extra Tl atom in fluorosilicate glass (SiOF) with 7% F, defect charge 0, energetically preferred site of each cell, arithmetic mean over cells by r2SCAN+rVV10 on r2SCAN geometries (remark: not checked against measurements; the glass is a bond-switching model) => solution energy with respect to elemental bulk Tl 1.71 eV, solution energy relative to an isolated Tl atom -0.64 eV
NbB2 (P6/mmm), Sn on B's site by PBEsol on r2SCAN geometries (remark: not checked against measurements) => solution energy of Sn relative to bulk Sn and bulk B 8.44 eV
In-Ga-Zn oxide (amorphous, 1:4:1 metal atomic ratio), O atom (bonded to 3 Ga; 2.77 Å from the defect) at an O vacancy (charge 0; the missing O was bonded to 1 In and 3 Ga; nearest metals Ga at 1.5 Å, Ga at 2.0 Å, Ga at 2.4 Å, In at 2.5 Å and Ga at 3.2 Å) by DFT-r2SCAN (remark: such values missed their lab check; a learned potential made the glass) => ¹⁷O C_Q 5.23 MHz, EFG tensor asymmetry 0.21
fully OH-capped 4H-SiC(0001) surface, one OH per topmost Si, ordered monolayer of the silanetriol C4H12O3Si (O-H* + R-Si(OH)3 → O-Si(OH)2R* + H2O, R = butyl), molecular coverage 4.07 nm⁻², 1 per periodic cell by optB88-vdW on rev-vdW-DF2 geometries (remark: this kind of calculation missed its lab check; on the hexagonally stacked one of this polytype's two terraces; such changes were mostly too negative; the silanes aren't cross-linked; the uncoated slab has two close forms, which differ in work function) => coating-induced vacuum level shift without band bending 0.82 eV
vacancy-containing ZrO$_2$, antipolar o-phase (Pbca), 3.12% of O lattice sites unoccupied without compensation, constrained to polar-phase (111) (ε$_{biaxial}$ = +2%), own most stable orientation, Zr$_{32}$O$_{62}$ per cell by DFT (LDA) (remark: not checked against measurements) => energy relative to the polar orthorhombic Pca2_1 film -5.5 meV per formula unit
the reaction CH3CH2OH* → CH3CH2O* + H* on Ir(111) precovered with 1.9 hfac per nm², 1.61 nm² cell, hfac: hexafluoroacetylacetonate by optB88-vdW//rev-vdW-DF2 (remark: the same calculation in rev-vdW-DF2 missed its lab check on clean surfaces' barriers; the clean surface's cell may differ in width) => TS energy shift, covered minus clean surface, gas-referenced -0.08 eV
amorphous oxide of In and Zn in the atomic ratio 1:2, O atom (neighbours Zn at 1.92 Å (which has 4 O), Zn at 1.98 Å (4 O), Zn at 1.98 Å (4 O), Zn at 1.99 Å (4 O)), defect-free, quenched sample 7, rearranged to a lower-energy structure, broadened by 1 eV, energy axis aligned to the experimental ZnO peak by r2SCAN with a full core hole (remark: not checked against measurements; a learned potential made the glass) => maximum cross-section σ$_{max}$ of the 1st of 3 O K-edge absorption peaks 1.36 Mb, absolute height of the 2nd of 3 peaks in the oxygen K-edge absorption spectrum 0.57 Mb, O K-edge XANES peak cross-section (peak 3 of 3) 0.47 Mb
In-Ga-Zn oxide (amorphous, 1:2:1 metal atomic ratio), Ga atom (bonded to 4 O; 3.89 Å from the defect) at interstitial H (charge -1; as H on metal; nearest metals Ga at 1.6 Å, Zn at 2.1 Å, In at 2.8 Å, Zn at 3.0 Å and Zn at 3.2 Å) by LAK on r2SCAN geometries (remark: such values missed their lab check; a learned potential made the glass; usually not the lowest form at this charge) => nuclear quadrupole coupling constant C_Q of ⁷¹Ga -19.4 MHz
amorphous ZnSnO3, reaction Sn-O + H2O → Sn-OH + H-O of one molecule with one Sn-O bond, at one 2.29 Å bond picked for a low product, with the attacked Sn bonded to 6 O, and the leaving O to 2 Zn and 2 Sn at angles of 97°, 102° and 133° to the bond, in the product by r2SCAN+rVV10 (remark: a learned potential made the glass; other bonds change too; the attacked bond doesn't fully break) => distance of the departing oxygen atom from the attacked tin atom 2.26 Å, distance of the molecule's oxygen atom from the attacked tin atom 2.15 Å, distance between the O of the molecule and the transferred H 3.22 Å, d(O_leaving–H_transferred) 1.07 Å
tetragonal GeO$_2$, Al substitutional on Ge by DD-RSH-CAM => off-centre displacement of the Al atom at charge +1 0.20 Å
quartz (SiO$_2$) (P3$_2$21), Hf-B pair (Hf$_\text{Si}$–B$_\text{Si}$), charge 0, spin 1/2, about C1 symmetry, nucleus: Si with 4 O at 1.61 to 1.63 Å, 3.89 Å from the atom with the most spin by r2SCAN on HSE06 geometries => Voronoi atomic spin population ρ -0.001 electrons
the reaction Ru(CO)5* → Ru(CO)4* + CO* on Ru(0001) by optB88-vdW//rev-vdW-DF2 (remark: this method puts whole depositions too far uphill; a ligand is bound by another atom than usual) => energy change of the surface reaction, each species adsorbed on its own -0.19 eV
the reactant complex of the gas-phase protolysis Al(C2H5)Cl2 + HCl → AlCl3 + C2H6, singlet by PW6B95-D3(BJ)//ωB97X-D3(BJ) (remark: not checked against measurements) => enthalpy relative to the separated reactants at 298 K -30.6 kJ mol⁻¹
gaseous GeH2Me2, name: dimethylgermane by binary-encounter-Bethe (BEB) theory on Hartree-Fock orbitals with an ωB97M-V threshold (remark: this method missed its lab check) => maximum total electron ionization cross section σ$_{max}$ 10.1 Å²
gaseous HfF2Cl, name: chlorodifluorohafnium by binary-encounter-Bethe (BEB) theory on G0W0 levels//ωB97X-D3(BJ) (remark: not checked against measurements) => total ionization cross section at an incident electron energy of 10 eV 0.235 Å², total ionization cross section at an incident electron energy of 12 eV 0.475 Å², total ionization cross section at an incident electron energy of 15 eV 1.32 Å², total ionization cross section at an incident electron energy of 20 eV 3.42 Å², total ionization cross section at an incident electron energy of 30 eV 6.37 Å², total ionization cross section at an incident electron energy of 50 eV 8.89 Å²
Al$_3$Ni$_2$ (P-3m1), vacancy-mediated Ga diffusion, occupying the Ni lattice site, associated with a missing Ni atom by RPBE on r2SCAN geometries (remark: not checked against measurements) => solute–vacancy binding energy (positive = attractive) 0.18 eV
O vacancy near the interface of SiO$_2$ on a Si$_{0.75}$Ge$_{0.25}$(110) layer strained to the Si lattice, z = 2.6 Å into a-SiO$_2$ (z = 0 at interface 2), bonding neighbors: 2 Si by HISS (remark: one site in one model; a metastable level in HSE06; the carrier is trapped on other atoms nearby; its rebonding leaves an atom further out short of a bond; the same calculation in HSE06 missed its lab check) => (+2/+1) charge transition level above the VBM of Si$_{0.75}$Ge$_{0.25}$ 0.05 eV
amorphous oxide of In and Ga in the atomic ratio 1:1, O atom (bonded to 1 In and 2 Ga; 2.65 Å from the defect) at an O vacancy holding one H (charge +1; as H on metal; the missing O was bonded to 1 In and 2 Ga; nearest metals Ga at 1.9 Å, Ga at 1.9 Å, In at 2.4 Å, In at 3.4 Å and Ga at 3.5 Å) by HSE06 on r2SCAN geometries (remark: such values missed their lab check; a learned potential made the glass) => ¹⁷O C_Q 5.67 MHz
macedonite (TiPbO$_3$), Re substitutional on Pb by DD-RSH-CAM (remark: spin-orbit coupling matters here, and is left out; less sure for a partly filled d or f shell) => (4+/2+) charge transition level above the VBM 1.86 eV, (4+/2+) charge transition level below the CBM 2.00 eV, (2−/3−) charge transition level above the VBM 3.43 eV, (2−/3−) charge transition level below the CBM 0.43 eV
AlRu (Pm-3m), interstitial N paired with Ti substituting for Al, structure type: CsCl, supercell size: 108 sites by DFT-r2SCAN (remark: not checked against measurements; only an order of magnitude, with no vibrational entropy) => log10 of the equilibrium association constant K = [XY]/([X][Y]) in dilute solution at 100 °C (pair and free-solute concentrations per host atom) 5.5, log10 of the equilibrium association constant K = [XY]/([X][Y]) in dilute solution at 400 °C (pair and free-solute concentrations per host atom) 3.3
zircon-type ZrSiO$_4$, W substitutional on Si by r2SCAN with HSE06 band edges (remark: spin-orbit coupling matters here, and is left out; less sure for a partly filled d or f shell; the carriers may be the host's own; a charge may not be stable; the host's gap may be too narrow) => (−/3−) charge transition level above the VBM 5.76 eV, (−/3−) charge transition level below the CBM 0.69 eV
Rh atom dissolved interstitially in amorphous Na$_2$Si$_2$O$_5$, lowest-energy site per supercell, averaged over supercells by PBEsol on r2SCAN geometries (remark: not checked against measurements; a learned potential made the glass; an electronic state is unsure) => (2+/+) charge transition level above the VBM 1.38 eV
the aqueous cleavage of the Si-N bond of Si(NHSiH3)2(OH)-NHSiH3 (a cluster model of silicon nitride) by H2O2 (keeping its O-O bond), 3 further explicit waters, etchant at 1 mol/L, associative path by ωB97M-V/C-PCM//B3LYP-D4 (remark: this method missed its lab check) => complexation free energy at 25 °C (reactant complex minus separated reactants) 26.7 kJ mol⁻¹, G$_{rel}$ of the 1st TS (forming Si–O bond, 25 °C, zero at separated reactants) 96.5 kJ mol⁻¹, Gibbs free energy of the intermediate (adduct) relative to the separated reactants at 25 °C 41.0 kJ mol⁻¹, relative free energy of TS2 at 25 °C (Si-N cleavage, separated reactants taken as zero) 41.5 kJ mol⁻¹, free energy of the product complex with respect to the isolated reactants at 25 °C 3.7 kJ mol⁻¹
amorphous HfO$_2$ with 6.7 OH per 100 Å², then with 3.3 OH per 100 Å² replaced by Br, recoil ejection of Br from the surface, PKA: Br with 2 Br–Hf bonds to the surface, depth from topmost atom: 2.00 Å, direction: outward normal, cell: 1.19 nm², temperature: 0 K by DFT-r2SCAN (remark: a learned potential made the glass) => ⟨d(Br-Hf)⟩ to the surface before the kick 2.85 Å, Bader charge on the kicked Br atom before the kick -0.65 e, mean Bader charge on the bonded Hf neighbors before the kick 2.54 e
dissociation of adsorbed SiHBr into SiBr* and H* on Si-terminated Mo$_5$Si$_3$(110) by RPBE//rev-vdW-DF2 => energy barrier for the surface reaction from the adsorbed initial state 0.38 eV
wurtzite GaN (P6$_3$mc), Mo substitutional on Ga, charge +2, spin 1/2, about Cs symmetry, nucleus: Ga with 4 N at 1.92 to 2.03 Å, 3.22 Å from the atom with the most spin, mean of 2 alike by PBEsol on HSE06 geometries => nuclear quadrupole coupling constant (NQCC) of gallium-69 28.0 MHz, Voronoi atomic spin population ρ 0.011 electrons
ZnTe (F-43m) by DFT-HSE06 => d(Te–Zn) for the 4 closest Zn atoms 2.66 Å, longitudinal force constant Φ$_L$(Te–Zn) for the 4 Zn atoms nearest to Te 3.4 eV/Å²
alpha-Al2O3 (R-3c), La on Al's site next to Si on Al's site, charge 0, spin 1/2, about C1 symmetry, nucleus: Al with 6 O at 1.71 to 2.05 Å, 3.91 Å from the atom with the most spin by PBEsol on HSE06 geometries (remark: this charge is never the stable one) => quadrupole coupling constant C$_Q$(²⁷Al) -13.6 MHz, Voronoi atomic spin population ρ 0.011 electrons
gaseous Fe(dmbd)(CO)3⁺, doublet, cation of: tricarbonyl(2,3-dimethylbutadiene)iron by PBE0-D3(BJ)//ωB97X-D3(BJ) => ΔE$_{el}$(doublet → quartet) 0.64 eV
hexafluorobutadiene adsorbed on hydroxylated β-Ga2O3(010), with 5.8 terminal OH and 5.8 bridging OH per nm², adsorbed without dissociation, 0.73/nm² by r2SCAN+rVV10 => net Bader charge of the adsorbate -0.04 e, E$_{vac}$(after adsorption) − E$_{vac}$(before adsorption) -0.18 eV
2H-MoS2 (P63/mmc), Cl on S's site next to Ta on Mo's site, 2H polytype, at the measured lattice, charge 0, atom: Ta with 5 S at 2.42 to 2.43 Å and 1 Cl at 2.50 Å, part of the defect by DFT-r2SCAN => ground-state partial charge on tantalum from Bader analysis 1.74 e
CH$_2$OH on the (110) surface of molybdenum precovered with 6.2 iodine atoms per nm², slab cell with a surface area of 1.12 nm² by rev-vdW-DF2 (remark: this method missed its lab check on clean surfaces) => ΔE$_f$ (vs. CH$_4$(g), H$_2$O(g), H$_2$(g)) 1.35 eV, change in adsorbate binding energy from the clean surface (positive = weakened, negative = strengthened) 0.87 eV